Simulation summary

r2SCAN gives Zr substituting for Ti (Zr_{Ti}) (site 1 of 2) in tetragonal TiAl3 (space group #139) (25% Zr substitution) an a-axis length of 3.888 angstrom, a lattice parameter c of 33.89 angstrom, an average distance from the impurity site to the 12 nearest atoms of 2.870 angstrom and a relative change in volume per atom of 2.820 %.